The (001) surface of cotunnite PbCl2 in Pnma (14.9 Å film) was studied in DFT-LDA, where its calculated band gap equals 2.66 eV. In the lab, bulk PbCl2 (orthorhombic, Pnma) shows a band gap of 4.86 eV (5 K, from n=1 and n=2 excitons, assumed hydrogenic, exciton series).
InGa3N2As2(11-20) surface in P3m1 (film thickness 5.4 Å) was studied in DFT (PBEsol), where its calculated band gap equals 0.57 eV.